DFT results

Al3 Y3 Zn2 (Cmcm), neutral Y-site vacancy (V_{Y}) (next to 5 Al, 6 Y and 4 Zn), 48-atom cell
functional: DFT-LDA
N(E) within ~0.4 eV of E_F: 0.671 states/eV per atom

CsCl-type CoSi, Zn-for-Si substitution (Zn_{Si}), 1 in 16
functional: optB88-vdW
N(E) within ~0.4 eV of E_F: 0.644 states/eV per atom
spin polarisation of the electronic states near the Fermi level: -35.21 %
net spin magnetic moment per cell: 8.712 μB
highest spin moment of any atom: 0.569 μB